DFT (r2SCAN) gives a neutral tantalum-on-molybdenum antisite defect (TaMo) in Ta-Ti-Mo-Al compound TaTiMo$_{2}$Al$_{12}$ (I4/mmm) (32-atom cell, from the pure elements) an E$_{form}$ of -0.2 eV.

PBEsol+DMFT gives a neutral S-on-Bi antisite in MnBiS2Cl (Pnma) (40-atom cell) (remark: not the ground state) a largest lasting magnetic moment of any d shell in the paramagnetic regime of 4.826 μB and a max. d-shell μ$_{inst}$ of 4.844 μB.

DFT (r2SCAN) gives the (110) surface of Ta-W-Mn compound Ta$_{2}$WMn (Fm$\bar{3}$m) (11.1 Å film) a density of states within about 0.2 eV of the Fermi energy of 0.691 states/eV per atom, a spin polarisation in the vicinity of the Fermi level of -21.01 % and a highest spin magnetic moment among all atomic sites of 3.648 μB.

r²SCAN+D4 predicts that the neutral hydrogen vacancy (VH) (4-fold site) in cesium sodium hydride (CsNa$_{2}$H$_{3}$) (Immm) (30-atom cell, from the pure elements) has an E$_{form}$ of 1.1 eV.